DFT results

Formula  Case  Theory  Remark  Result
V_O–2F complex near the interface of a-ZrO2 on a-Al2O3  a-Al2O3 side of interface 1, d = 0.1 Å  HISS  one site in one model; the defect moves or rebonds away from this site; a lower structure may be missing; a nearby site is lower; a lower state of another sort isn't counted; includes a wider rearrangement of the stack; its depth differs with its charge; not checked against measurements  binding energy (positive if bound) relative to 2 free F atoms (charge +2 before and after) 4.00 eV; binding energy (positive if bound) relative to 2 free F atoms (Fermi level at the VBM of amorphous ZrO2) 4.00 eV
V_O–2F complex near the interface of a-HfO2 on a-SiO2  a-HfO2 side of interface 1, d = 2.0 Å  HISS  one site in one model; the defect moves or rebonds away from this site; a lower structure may be missing; not checked against measurements  binding energy (positive if bound) relative to 2 free F atoms (charge +2 before and after) 6.14 eV; binding energy (positive if bound) relative to 2 free F atoms (Fermi level at the VBM of amorphous HfO2) 6.14 eV; binding energy (positive if bound) relative to 2 free F atoms (Fermi level at mid-gap of amorphous HfO2) 9.35 eV